{"compound": "AgB2CuS4", "space_group": "I-4", "method": "HSE06", "formation energy per atom [eV atom⁻¹]": -0.36}
{"compound": "Au2CoGaSc4", "space_group": "R-3m", "method": "LDA", "remark": "doubtful: it includes the strain energy of another functional's geometry", "formation energy per atom [eV atom⁻¹]": -0.67}
{"compound": "Se10Sn3Ta2", "space_group": "P-3m1", "method": "LDA", "remark": "doubtful: it includes the strain energy of another functional's geometry", "formation energy per atom [eV atom⁻¹]": -0.47}
{"compound": "Al2In3N2P3", "space_group": "R3m", "method": "WC", "remark": "doubtful: it includes the strain energy of another functional's geometry", "formation energy per atom [eV atom⁻¹]": -0.30}